Computed values

* Ru₆GaSn (P6̄m2): SevenNet-l3i5 (machine-learned potential) polycrystalline shear modulus in the Voigt-Reuss-Hill approximation 15.61 GPa, E_VRH 45.84 GPa, elastic stiffness coefficient c11 259.4 GPa, elastic stiffness coefficient c12 241.6 GPa, elastic stiffness coefficient c13 214.4 GPa, elastic stiffness coefficient c33 350.8 GPa
* NbZr₂CN₂ (P3m1): PET-OMat-S (machine-learned potential) polycrystalline shear modulus in the Voigt-Reuss-Hill approximation 139.0 GPa, E_VRH 350.5 GPa, elastic stiffness coefficient c11 421.3 GPa, elastic stiffness coefficient c12 142.4 GPa, elastic stiffness coefficient c13 171.0 GPa, elastic stiffness coefficient c33 386.3 GPa
* Zr₂CTl MAX phase: SevenNet-0 (machine-learned potential) polycrystalline shear modulus in the Voigt-Reuss-Hill approximation 39.12 GPa, E_VRH 104.2 GPa, elastic stiffness coefficient c11 163.4 GPa, elastic stiffness coefficient c12 71.29 GPa, elastic stiffness coefficient c13 78.27 GPa, elastic stiffness coefficient c33 145.8 GPa
* Sr₄P₂O (I4/mmm), in the unit cell of Sr₄As₂O: DFT-PBE polycrystalline shear modulus in the Voigt-Reuss-Hill approximation 30.04 GPa, E_VRH 72.51 GPa, elastic stiffness coefficient c11 96.67 GPa, elastic stiffness coefficient c12 12.60 GPa, elastic stiffness coefficient c13 18.94 GPa
* Na₄CuTl₃ (P4̄m2): PET-OMAD-S (machine-learned potential) polycrystalline shear modulus in the Voigt-Reuss-Hill approximation 8.45 GPa, E_VRH 22.79 GPa, elastic stiffness coefficient c11 39.29 GPa, elastic stiffness coefficient c12 14.40 GPa, elastic stiffness coefficient c13 22.90 GPa, elastic stiffness coefficient c33 28.21 GPa
* Ba₂SnPbO₆ (P4/mmm): SevenNet-0 (machine-learned potential) polycrystalline shear modulus in the Voigt-Reuss-Hill approximation 68.95 GPa, E_VRH 172.4 GPa, elastic stiffness coefficient c11 206.8 GPa, elastic stiffness coefficient c12 79.52 GPa, elastic stiffness coefficient c13 60.57 GPa, elastic stiffness coefficient c33 220.7 GPa
* Zn₄Se₃Te (Cm): SevenNet-0 (machine-learned potential) polycrystalline shear modulus in the Voigt-Reuss-Hill approximation 18.66 GPa, E_VRH 50.05 GPa
* Mg₄SnN₄ (P4̄3m): PET-MAD-S 1.6 (machine-learned potential) polycrystalline shear modulus in the Voigt-Reuss-Hill approximation 89.75 GPa, E_VRH 214.2 GPa, elastic stiffness coefficient c11 235.2 GPa, elastic stiffness coefficient c12 56.82 GPa, elastic stiffness coefficient c44 90.14 GPa, ν_H 0.193
* Os₃NiSb₃As₅ (Pm): PET-OMat-S (machine-learned potential) polycrystalline shear modulus in the Voigt-Reuss-Hill approximation 73.58 GPa, E_VRH 185.7 GPa
* Cu2ClBr (R-3m): GFN1-xTB (tight binding) polycrystalline shear modulus in the Voigt-Reuss-Hill approximation 23.57 GPa, E_VRH 64.11 GPa, elastic stiffness coefficient c11 108.5 GPa, elastic stiffness coefficient c12 60.45 GPa, elastic stiffness coefficient c13 62.78 GPa
* TiSiO4 (Cmmm), at 5 GPa: MACE-MPA-0 (machine-learned potential) polycrystalline shear modulus in the Voigt-Reuss-Hill approximation 158.5 GPa, E_VRH 398.7 GPa
* SrLa (P-6m2): PET-MAD-S 1.6 (machine-learned potential) polycrystalline shear modulus in the Voigt-Reuss-Hill approximation 9.36 GPa, E_VRH 23.44 GPa, relative total energy (Cmmm phase taken as zero) -4.71 meV per atom, ν_H 0.252, v_L (polycrystal) 2.528 km/s, polycrystalline transverse sound velocity 1.456 km/s
* GaVCGe (P3m1): MACE-MPA-0 (machine-learned potential) polycrystalline shear modulus in the Voigt-Reuss-Hill approximation 22.65 GPa, E_VRH 62.07 GPa, elastic stiffness coefficient c11 123.5 GPa, elastic stiffness coefficient c12 78.64 GPa, elastic stiffness coefficient c13 56.24 GPa, elastic stiffness coefficient c33 100.9 GPa
* Mg₆SSe₄Te (P3m1): MACE-MPA-0 (machine-learned potential) polycrystalline shear modulus in the Voigt-Reuss-Hill approximation 16.33 GPa, E_VRH 43.78 GPa, elastic stiffness coefficient c11 69.38 GPa, elastic stiffness coefficient c12 37.94 GPa, elastic stiffness coefficient c13 31.90 GPa, elastic stiffness coefficient c33 69.28 GPa
* Cd₄TeSe₃ (P4̄3m): PBEsol+D3 polycrystalline shear modulus in the Voigt-Reuss-Hill approximation 13.73 GPa, E_VRH 38.16 GPa, elastic stiffness coefficient c11 67.80 GPa, elastic stiffness coefficient c12 52.90 GPa, elastic stiffness coefficient c44 20.65 GPa
* Mn₂ZnCoGe₂ (P6̄m2): PET-OMat-S (machine-learned potential) polycrystalline shear modulus in the Voigt-Reuss-Hill approximation 32.36 GPa, E_VRH 87.45 GPa, elastic stiffness coefficient c11 170.8 GPa, elastic stiffness coefficient c12 118.8 GPa, elastic stiffness coefficient c13 39.04 GPa, elastic stiffness coefficient c33 162.6 GPa